Simulation summary

Crystal, Symmetry, System, Functional, Result
CrSeI, Pmmn, -, r2SCAN+rVV10, calculated E_g 0.37 eV
Nb2FeMnLaCa2SrO12, "Cc, monoclinic", -, r2SCANh, calculated E_g 1.70 eV
LiAlSe2O8, "P-4, tetragonal", -, AFQMC on cohesion (against r2SCAN), AFQMC correction to the cohesive energy 0.00 eV/atom
NiBa2As2, "C2/c, monoclinic", -, r2SCAN, volume 28.4 Å3/atom
BeCO3, "R-3c, rhombohedral", -, HSE06, calculated E_g 6.58 eV
Al3C, "P21/m, monoclinic", -, r2SCAN, volume 13.8 Å3/atom
AlFeCu2Te4, "P-4m2, tetragonal", "double counting: fixed, kelvin: 600", "r2SCAN+DMFT at 600 K with a fixed double counting, paramagnetic", charge gap of the paramagnetic DMFT solution 0.0 eV
Cr2ScAs2, "Cmcm, orthorhombic", -, r2SCAN+rVV10, magnetization M 0.03 μ_B/atom
NiSr4O5, "Immm, orthorhombic", -, r2SCAN+U, volume 15.4 Å3/atom
VSn2MgO6, "R-3, rhombohedral", -, r2SCAN+U, largest local moment 2.23 μ_B; net magnetization 0.00 T; energy of the lowest non-ferromagnetic order relative to the ferromagnetic state -110 meV per magnetic atom
Rh4As3, "Pnma, orthorhombic", -, r2SCAN, "r2SCAN full-QHA average linear CTE at 300 K 10.1 ×10⁻⁶ K⁻¹; absolute ratio of negative- to positive-Grüneisen mode contributions to thermal expansion at 300 K, calculated with r²SCAN 0.00 %"
CrIr2, Cmcm, -, r2SCAN, largest local moment 2.16 μ_B; net magnetization 0.00 T; magnitude of the spin polarization at the Fermi level 0.00 %; energy of the lowest non-ferromagnetic order relative to the ferromagnetic state -199.4 meV per magnetic atom